Calculated properties

| Formula | Symmetry | System | Functional | Nearest-neighbour distance dNN of Pd (neighbour: P), charge -2 [Å] | off-center displacement of Pd (charge state -2) [Å] |
|---|---|---|---|---|---|
| GaAl3P4 | No. 215 | Pd at the Al position, ordered alloy | DD-RSH-CAM | 2.38 | 0.01 |